Simulation summary

Calculations on hole carriers in GaAsO₄ (gallium(III) arsenate) (#20) with r²SCAN + spin-orbit coupling (remark: The holes are so heavy that they may hop rather than move in bands, which the calculation assumes) yield a Seebeck coefficient at 600 K (doping 1e+18 per cm³) of 834 μV/K, a Seebeck coefficient at 600 K (doping 1e+19 per cm³) of 636 μV/K, a Seebeck coefficient at 600 K (doping 1e+20 per cm³) of 438 μV/K and a Seebeck coefficient at 600 K (doping 1e+21 per cm³) of 242 μV/K.

Calculations on hole carriers in KBa₄Sb₃O (#140) with r²SCAN + spin-orbit coupling (remark: The undoped crystal's own electrons and holes change the coefficient by 10 μV/K or more up to 10¹⁸ per cm³ at 900 K, and the second set's often at heavier doping and lower temperature too. Those values hang on the gap, and on giving electrons and holes the same relaxation time. r2SCAN usually makes a gap too narrow. HSE06 gives these bands a gap of 1.59 eV) yield a Seebeck coefficient at 600 K (doping 1e+18 per cm³) of 742 μV/K, a Seebeck coefficient at 600 K (doping 1e+19 per cm³) of 544 μV/K, a Seebeck coefficient at 600 K (doping 1e+20 per cm³) of 344 μV/K and a Seebeck coefficient at 600 K (doping 1e+21 per cm³) of 136 μV/K.

With r²SCAN + spin-orbit coupling, we obtain for electrons as charge carriers in Ag₂HgSnS₄ (#121) (remark: The undoped crystal's own electrons and holes change the coefficient by 10 μV/K or more up to 10¹⁸ per cm³ at 600 K and up to 10¹⁹ at 900 K, and the second set's often at heavier doping and lower temperature too. Those values hang on the gap, and on giving electrons and holes the same relaxation time. r2SCAN usually makes a gap too narrow. HSE06 gives these bands a gap of 0.96 eV) a Seebeck coefficient at 600 K (doping 1e+18 per cm³) of -209 μV/K, a Seebeck coefficient at 600 K (doping 1e+19 per cm³) of -126 μV/K and a Seebeck coefficient at 600 K (doping 1e+20 per cm³) of -49 μV/K.

Calculations on electrons as charge carriers in Ba₄Te₂SeS (#10) with HSE06 + spin-orbit coupling yield a Seebeck coefficient at 600 K (doping 1e+18 per cm³) of -583 μV/K, a Seebeck coefficient at 600 K (doping 1e+19 per cm³) of -385 μV/K, a Seebeck coefficient at 600 K (doping 1e+20 per cm³) of -196 μV/K and a Seebeck coefficient at 600 K (doping 1e+21 per cm³) of -62 μV/K.